First-principles data

compound & symmetry & system & functional & remark & result \\
\hline
half-Heusler HfRhAs & - & substitutional yttrium impurity at the hafnium site (Y_Hf), sublattice concentration 1/8 & rSCAN & doubtful: it includes the strain energy of another functional's geometry & substitution energy 0.22 eV \\
(100)-oriented BaSrRhO3 surface & C2/m & film 6.5 angstroms in thickness & HSE06 & - & calculated band gap 0.00 eV \\
(010)-oriented Au6Ag5Sn surface & C2/m & film 8.7 angstroms in thickness & vdW-DF-C09 & doubtful: it includes the strain energy of another functional's geometry & surface energy 1.56 J/m² \\
(010)-oriented Au2Ag6Sb surface & Immm & film 17.4 angstroms in thickness & PBEsol & - & surface energy 1.03 J/m² \\